Calculated properties

At the DFT (PBE) level, cubic gadolinium stannate (Gd2Sn2O7) (Fd-3m) (-4.5% isotropic strain within the (001) plane) shows a magnetization M of 1.27 μB per atom.